Task: estimate the WC result for a Ga-for-Au substitution (GaAu) (site 3 of 3) in Au5Ag (P-6m2) (Ga doping level: 20%).
Answer: near-Fermi-level density of states (DOS, window half-width ≈ 0.4 eV) 0.270 states/eV per atom

Q: What does HSE06 give for a neutral He interstitial in RbTlC2O6 (R-3) (40-atom cell, from the pure elements) (remark: doubtful: it includes the strain energy of another functional's geometry)?
A: The formation energy E_f is 0.18 eV.

Q: What does HISS give for a Ta-for-Ti substitution (Ta_{Ti}) in TiV5W2 (I4/mmm) (1 of 4 replaced)?
A: The near-Fermi-level density of states (DOS, window half-width ≈ 0.4 eV) is 0.862 states/eV per atom.

Q: What does BEEF-vdW give for Yb2FeS4 (I41/amd) (remark: 4f moments left out)?
A: The near-Fermi-level density of states (DOS, window half-width ≈ 0.4 eV) is 0.428 states/eV per atom, the spin polarization ratio near the Fermi energy is -97.87 % and the max. atomic spin moment ms is 3.218 μ_B.

Q: What does HSE06 give for the (10-10) surface of Sc2C (P-3m1) (11.4 Å film)?
A: The calculated energy gap is 0.00 eV.

Q: What does r2SCAN+rVV10 give for a Ca-for-Fe substitution (CaFe) in tetragonal iron disilicide (1 of 8 replaced)?
A: The ΔE_sub is 5.16 eV.

Q: What does TASK give for RbAlSe2 (C2/c)?
A: The strong-absorption onset (α = 10 μm⁻¹) is 5.803 eV, the R at 589 nm is 8.847 %, the n(589 nm) is 1.847, the optical extinction coefficient at a wavelength of 589 nm is 0.000, the n(193 nm) is 2.703 and the optical extinction coefficient at a wavelength of 193 nm is 0.474.

Task: estimate the HSE06 result for hexagonal lanthanum(III) bromide(0001) (6.7 Å thick layer).
Answer: ionization energy 7.28 eV